DFT results

We ran r2SCAN+D4 on SrHg2Si2 (I4/mmm) and found that its DOS within ~0.2 eV of E$_F$ is 0.184 states/eV per atom.
We ran PBEsol on K$_3$TaNb$_2$O$_9$ (P4mm) (under +3% shear between [110] and [001]) and found that its tangential stress is 2.610 GPa.
We ran PBE on CuWSe$_4$ (P$\bar{1}$) and found that its formation energy per atom is -0.1 eV per atom.
We ran PBE on a free-standing 2D crystal of Sb$_4$S$_3$Se$_3$ and found that its IP is 5.6 eV.